First-principles data

According to DFT-r2SCAN, a Zn vacancy with added 2 H near the interface of amorphous Al2O3 on ZnO(11-20) (ZnO side of interface 1, d = 2.3 Å) (remark: one site in one model; a metastable level in HSE06; the same calculation in HSE06 missed its lab check) has a thermodynamic charge-state transition energy (+2/+1) from the valence band top of ZnO of 0.08 eV.